Formula; Symmetry; Method; Elastic Debye temperature [K]
rhombohedral La₂SbTe; R3m, #160; DFT (PBEsol); 209.6
orthorhombic Ta₂ZrGe₆; C222, #21; DFT (PBEsol); 435.0
tetragonal Li₂SrTiO₄; I4̄2m, #121; BEEF-vdW; 456.4
rhombohedral SrRuHgH₆; R3m, #160; DFT (PBEsol); 261.1